Simulation summary

compound, system, theory, "min. C-Ir interatomic distance, d_min [Å]", Bader charge of the C solute [e], "Δδn (normal expansion, relative to clean GB) [Å]"
carbon at a Σ5 (001) twist grain boundary in face-centered cubic iridium, "interstitially segregated, 1.35 solute atoms per square nanometre", DFT (r2SCAN), 1.93, -0.52, 0.06